Simulation summary

## CdS5Zn4 [#44], (100) slab, 7.7 Å slab
TM results
EA: 3.7 eV

## Mg2Pd2Sc [#164], Ag replacing Mg, 1-in-12 replacement
LDA results
remark: doubtful: it includes the strain energy of another functional's geometry
substitution energy: 0.5 eV

## Cs2MgI4 [I4/mmm], neutral Mg vacancy, 35-atom cell, from the pure elements
HSE results
remark: doubtful: it includes the strain energy of another functional's geometry
formation energy E_f: 5.5 eV

## As3Ga3In2Sb2 [#8], neutral Ga-on-In antisite, 30-atom host supercell, chemical potentials taken from the elemental phases
HSE results
remark: doubtful: it includes the strain energy of another functional's geometry
formation energy E_f: -0.2 eV